Simulation summary

rSCAN gives ordered Nb3Te0.5Se0.5 (Pm-3) (remark: doubtful: it includes the strain energy of another functional's geometry) an E_mix (ref. Nb3Te and Nb3Se, both Pm-3n) of 18.70 meV atom⁻¹.